According to SevenNet-l3i5 (machine-learned potential), cubic copper zinc oxide (Cu2ZnO4) in Fd-3m has a volume of 10.6 Å³/atom. According to DFT (PBEsol), Mg2HfBiO6 in R3 (+2.4% biaxial strain in the (0001) plane) has a volume of 12.3 Å³/atom.